Calculated properties

With PET-OMAD-S (machine-learned potential), we obtain for B3 C1 Lu2 (Imm2) a G_Hill of 259.3 GPa, an E_VRH of 486.4 GPa, a Voigt-Reuss-Hill Poisson ratio ν_VRH of -0.062, a speed of sound (longitudinal, polycrystalline) of 6.793 km/s, a vt (polycrystal) of 4.942 km/s and a Debye temperature from elastic wave velocities of 730.5 K. With r2SCAN meta-GGA, we obtain for Mg1 Na1 P1 (P-6m2) a cell volume per atom of 23.8 A^3/atom. With HSE06 hybrid DFT, we obtain for Al5 Ga2 P4 Sb3 (R3m) a calculated energy gap of 0.57 eV. Calculations on Hg4 S3 Te1 (R3m) with vdW-DF2 yield a bulk modulus of 35 GPa. With PET-OMAD-S (machine-learned potential), we obtain for LiO (P-62m) a lattice thermal conductivity (κxx + κyy + κzz)/3 at 300 K of 6.308 W/mK, a phonon thermal conductivity κph in the plane normal to c at 300 K of 5.127 W/mK, a c-axis lattice thermal conductivity at 300 K of 8.670 W/mK and an average lattice thermal conductivity of the isotopically pure crystal at 300 K of 6.330 W/mK. With SCAN, we obtain for ScAlN2 (P4/mmm) (-2.4% biaxial strain in the (001) plane) a ΔE vs. the undeformed cell of 18.00 meV per atom and an average in-plane stress (tensile positive) of -13.24 GPa. Calculations on Sn2C (I-4m2) with DFT (PBEsol) yield a calculated energy gap of 0.00 eV. With PBEsol+D3(BJ), we obtain for NaLiMgSe2 (P3m1) a cell volume per atom of 20.9 A^3/atom. Calculations on LaGaSe2 (P21) (at 4 GPa) with DFT (PBEsol) yield a cell volume per atom of 22.6 A^3/atom. Calculations on Ba1 Cu2 Hf1 S4 (I222) (+1.2% uniaxial strain along [100]) with r2SCAN meta-GGA yield a calculated energy gap of 1.60 eV. Calculations on Al2 Au1 Ni1 (P3m1) with DFT (PBEsol) yield a softest optical mode frequency at q = 0 (negative if unstable) of 72.27 1/cm, a phonon-limited basal-plane resistivity at 300 K of 12.99 μΩ-cm, a c-axis electron-phonon resistivity at 300 K of 14.26 μΩ-cm, a λ of 0.438 and a mean free path le of conduction electrons at 300 K of 8.440 nm. Calculations on Al2 Ga2 N3 P1 (Cmm2) (+1% biaxial strain in the (001) plane) with r2SCAN meta-GGA yield a distance from phosphorus to the furthest atom in its first coordination sphere of 2.230 Å and an out-of-plane strain normal to (001) of -1.072 %. With DFT (PBEsol), we obtain for LiFeBr4 (I-4) a cell volume per atom of 30.5 A^3/atom. Calculations on Ag2 Ba1 P2 Sr1 (P-3m1) (-2.4% biaxial strain in the (0001) plane) with N12 yield a ΔE vs. the undeformed cell of 14.31 meV per atom and an average in-plane stress (tensile positive) of -4.066 GPa. Calculations on Cs1 Ir3 Rb2 S6 (Cm) (+2% biaxial strain in the (001) plane) with mBJ yield a calculated energy gap of 1.93 eV. Calculations on Ba1 Lu2 O3 (P-3m1) with r2SCAN meta-GGA yield a stiffness matrix element C33 of 148.1 GPa, a stiffness matrix element C44 of 65.51 GPa, a Voigt-Reuss-Hill Poisson ratio ν_VRH of 0.185, a speed of sound (longitudinal, polycrystalline) of 4.140 km/s, a vt (polycrystal) of 2.575 km/s and a Debye temperature from elastic wave velocities of 339.3 K.